DFT results

HSE06 predicts that SrAlF5 (C2/c) has a calculated least direct gap of 9.30 eV. r2SCAN gives CsVMo2O8 (P-3m1) a formation energy of -2.31 eV per atom. HSE06 predicts that LiBa4B3N6 (Im-3m) has a calculated band gap of 3.25 eV. r2SCAN predicts that orthorhombic BeMg2Se3 (Cmc21) has a magnetic moment of 0.00 μB per atom. r2SCAN gives tetragonal TcSnBa2O6 (P4/mmm) a magnetic moment of 0.00 μB per atom. r²SCAN+U predicts that triclinic CoRb3O3Br (P-1) has a largest atomic moment of 0.95 μB, a magnetisation of 0.00 T and a lead of parallel spins over the best other order of -7 meV per magnetic atom. Slack's formula on r²SCAN's elastic constants predicts that tetragonal V2RbHTe2 (P4/mmm) has a lattice thermal conductivity at 300 K by Slack's formula of 7.0 W/(m K). PBE gives hexagonal Mn6MgGe6 (P6/mmm) a density of 7.07 g/cm³, an energy above competing phases of -11 meV/atom, a cohesive energy of 3.79 eV/atom and a states at Fermi level of 0.57 per eV per atom.